Calculated properties

Kr (space group P6$_3$/mmc) by HSE06+BSE => binding energy of the lowest direct exciton 2.010 eV, energy of the lowest bright exciton 6.637 eV, refractive index at 589 nm with excitons 1.452 [expt.: Kr (solid, Fm-3m): exciton binding energy 1.5 eV (Frenkel exciton ground state), refractive index 1.346 (at 546.1 nm, solid at the triple point)]
Sb6MoO12 (space group R-3) by DFT-LDA (remark: doubtful) => mean electron mass 1.31 electron masses
UReB$_3$ (uranium rhenium boride) (space group P6$_3$/mmc), +2.4% biaxial strain in the (0001) plane by r2SCAN meta-GGA => density of states within about 0.2 eV of the Fermi level 0.753 states/eV per atom, energy relative to the unstrained cell 25.12 meV/atom, mean in-plane stress, positive in tension 14.05 GPa
InScN$_2$ (indium scandium nitride) (space group P-3m1), P-3m1 order with 25% unlike pairs by HSE06 hybrid DFT => volume 14 Å³ per atom
MnTaSe$_3$ (manganese tantalum selenide) (space group P2$_1$/m), at 4 GPa by r2SCAN+rVV10 => net moment 0.0 μB per atom
Zr-Bi compound ZrBi (space group P2$_1$3) by PET-OMAD-S (machine-learned potential) => energy of formation -0.5 eV per atom
Bi$_4$Se$_7$S (space group Cm) by r2SCAN+D3(BJ) => volume 27 Å³ per atom
Ca$_4$As$_2$HBr (space group R3m), R3m order with 30% unlike pairs by DFT (PBEsol) => density of states within about 0.4 eV of the Fermi level 0.385 states/eV per atom
Ta$_3$VC$_4$ (tantalum vanadium carbide) (space group Pm-3m), +0.8% uniaxial strain along [001] by DFT-LDA => density of states within about 0.2 eV of the Fermi level 0.454 states/eV per atom
fcc Ar (space group Fm-3m) by DFT-LDA => theoretical smallest direct gap 8.412 eV [expt.: band gap 14.3 eV (solid, solid, not at room temperature)]
Ag-Au-In compound Ag$_6$Au$_2$In (space group Immm) by r2SCAN meta-GGA => energy of formation -0.1 eV per atom
double perovskite Sr$_2$AlTaO$_6$ (space group Fm-3m) by DFT (PBEsol) => volume 12 Å³ per atom
Ba2UCuO6 (space group Fm-3m) by PET-OMat-S (machine-learned potential) => lowest optical phonon at the zone centre (negative if imaginary) -156.8 cm⁻¹
C$_4$H$_4$P$_8$ (space group P2$_1$/c) by r2SCAN+D3(BJ) (remark: doubtful: it includes the strain energy of another functional's geometry) => energy of formation 0.2 eV per atom
Na$_4$Ga$_3$Ge (sodium gallium germanide) (space group Pmm2) by r2SCAN meta-GGA (remark: doubtful) => lattice constant c 10.26 Å
CsRbWO$_4$ (cesium rubidium tungsten oxide) (space group I-4), on the lattice of CsRbOsO4 by SCAN+rVV10 (remark: doubtful) => hole mass (harmonic mean over directions) 5.266 m_e